Computed values

Crystal, Space group, experimental value, Theory, Modulus of elasticity in shear [GPa], Tensile modulus [GPa]
Zn4Se3Cl2, P21, -, r2SCAN+rVV10, 18, 47
Na5TlC12(BH4)2, "P21/m, no. 11", -, r2SCAN+rVV10, 45, 107
CsLaIr4Ge2Si2, "P4mm, no. 99", -, r²SCAN, 49, 119
diiron nitride (Fe2N), "P-1, no. 2", -, r²SCAN, 78, 204
V5TcNi2, "P-4m2, no. 115", -, r²SCAN, 108, 279
rhombohedral C60 polymer (carbon), -, "C (diamond, Fd-3m): shear modulus 534.3 GPa (Brillouin scattering), Young's modulus 1200 GPa (natural diamond)", r2SCAN+rVV10, 41, 98
LiPt2Al4, "R-3m, no. 166", -, r²SCAN, 59, 155
CmBN2, "R-3c, no. 167", -, r²SCAN, 70, 183
CsPdSe, "P21/c, no. 14", -, r²SCAN, 10, 26
Ni3Ga2Ge, "P63/mmc, no. 194", -, r²SCAN, 76, 196
Hf4Ta2TlB8Bi, Imm2, -, GGA-PBEsol, 57, 151
BaVO3Cl, "Pnma, no. 62", -, r2SCAN+rVV10, 30, 78
K2CdTe2, "Ibam, no. 72", -, r2SCAN+rVV10, 7, 19
Tl9GaTi3O12, P1, -, r²SCAN, 13, 31
germanium diarsenide (GeAs2), "Pnnm, no. 58", -, r²SCAN, 30, 79
Rb2NaGaF6, "Fm-3m, no. 225", -, r²SCAN, 29, 73